Computed values

An O atom (bonded to 1 Ga and 2 Zn; 3.61 Å from the defect) at an O vacancy (charge +2; the missing O was bonded to 1 In, 1 Ga and 1 Zn; nearest metals Zn at 2.3 Å, In at 2.6 Å, Ga at 2.7 Å, Zn at 3.2 Å and In at 3.4 Å) in InGaZnO4 in the amorphous state was studied in DFT-r2SCAN (remark: such values missed their lab check; a learned potential made the glass), where its C_Q(¹⁷O) equals 5.39 MHz and its quadrupolar asymmetry parameter ηQ equals 0.65.